## Sr2Ag3Sn [Cm]
r²SCAN results
DOS at E_F: 0.45 per eV per atom